First-principles data

| crystal | space group | method | mean density of states in a window of roughly ±0.2 eV centred on EF [states/eV per atom] | average Fermi velocity [10⁵ m/s] |
|---|---|---|---|---|
| CuO | P42/mmc | DFT-PBEsol | 0.547 | 3.027 |